{"compound": "(010)-oriented ClF2GeRb surface", "space_group": "P21/m", "system": "15.0 Å film", "method": "vdW-DF-C09", "electron affinity χ [eV]": 2.19}
{"compound": "TaWS3Se", "system": "P substituting for S (site 1 of 3) in a sheet, 1 in 18", "method": "r²SCAN+SOC", "density of electronic states g(E) within roughly 0.4 eV on either side of the Fermi level [states/eV per atom]": 0.389}